{"formula": "gaseous CH3C(CH3)O", "xc": "PBE0-D3(BJ)", "C-H distance [Å]": 1.09, "C-C distance [Å]": 1.51, "C-O distance [Å]": 1.21}
{"formula": "reaction Al(C2H5)3* → Al(C2H5)2* + C2H5* on Al/Ni-terminated NiAl(110) precovered with 3.0 (Cp) per nm²", "case": "supercell area of 1.64 nm²", "xc": "optB88-vdW//rev-vdW-DF2", "remark": "the same calculation in rev-vdW-DF2 missed its lab check on clean surfaces' barriers", "activation barrier from the adsorbed reactant [eV]": 1.39, "energy of the transition state relative to the gas-phase reactant [eV]": 0.28}
{"formula": "unsupported 8-cation-layer ZrO2 (100) slab cleaved from the antipolar Pbca phase", "case": "Miller indices referred to a 10.1 × 5.3 × 5.1 Å cell, clean surface", "xc": "one-shot HSE06 on r2SCAN+rVV10 orbitals and geometries", "remark": "not checked against measurements; the k-mesh can miss a band edge", "ionisation energy (mean of both faces) [eV]": 8.13, "electron affinity (mean of both faces) [eV]": 2.87, "computed band gap (counting any surface states) [eV]": 5.26}
{"formula": "intermediate in the aqueous cleavage of the B-F bond of [B(OH)3-F]⁻ by OH⁻", "case": "3 further explicit waters, etchant at 1 mol/L, dissociative path; at this point: with the bond broken and nothing in its place", "xc": "B3LYP-D4/C-PCM", "remark": "continuum solvation is poor at so high a charge", "B-F distance (bond to the leaving group) [Å]": 4.784}
{"formula": "gas-phase dissociative ionization e⁻ + AlBr3(PMe3) → AlBr2(PMe3) + Br⁺ + 2 e⁻", "xc": "r2SCAN-D4//ωB97X-D3(BJ)", "remark": "not checked against measurements", "thermochemical threshold energy at 0 K [eV]": 16.26}
{"formula": "amorphous In-Ga-Zn oxide (In:Ga:Zn = 5:1:6)", "case": "O atom (bonded to 1 In, 1 Ga and 1 Zn; 3.85 Å from the defect) at an O vacancy holding two H (charge 0; as two H on metals; the missing O was bonded to 2 In and 1 Ga; nearest metals Ga at 1.8 Å, In at 2.1 Å, Zn at 3.0 Å, In at 3.2 Å and Zn at 3.4 Å)", "xc": "HSE06 on r2SCAN geometries", "remark": "such values missed their lab check; a learned potential made the glass; includes a lasting rearrangement of the glass", "quadrupole coupling C_Q of ¹⁷O [MHz]": -4.89}
{"formula": "YAG (Y3Al5O12)", "case": "point defect S_O, growth conditions chosen to minimise the dopant's formation energy, chemical potentials of 0 eV (S) and -2.56 eV (O) referenced to the elements", "xc": "r2SCAN with HSE06 band edges", "remark": "the defect may not keep this charge in a larger cell; not checked against measurements", "formation energy with Fermi level at valence band top (charge -1) [eV]": 9.21}
{"formula": "a 3-atom Ir cluster on α-cristobalite SiO2(101) with 4.9 F per nm²", "case": "lowest form found, unreacted with the surface", "xc": "rev-vdW-DF2", "remark": "the same calculation in r2SCAN+rVV10 missed its lab check; rests on an intact structure that is metastable against reacting with the surface", "energy per atom relative to the bulk metal [eV]": 4.32, "binding energy per atom against free atoms (positive if bound) [eV]": 3.39}